First-principles data

gaseous Pd(PMe3)2
functional: PBE0-D3(BJ)
Pd-P bond length (central atom to ligand): 2.260 angstrom
central Pd atomic charge from intrinsic atomic orbitals: -0.39 e
net Bader charge on the Pd center: -0.37 e

gaseous Pd(PF3)2⁻, doublet, anion of: bis(trifluorophosphine)palladium
functional: ωB97X-D3(BJ)
center–ligand internuclear distance R(Pd–P): 2.166 angstrom
P–Pd–P valence angle: 151 degrees

gaseous Pd(PMe3)⁺, doublet, cation of: (trimethylphosphine)palladium
functional: ωB97X-D3(BJ)
Pd–P distance: 2.246 angstrom